Simulation summary

Task: estimate the PBEsol result for AgPtY₂ in Fm3̄m.
Answer: V/N 21.6 Å³ per atom